Computed values

DFT-PBEsol gives Sn2SiGe3Se12 (space group P1) a formation energy referenced to the C2/c phases of SnGe2Se6 and SnSi2Se6 of -0.449 meV/atom.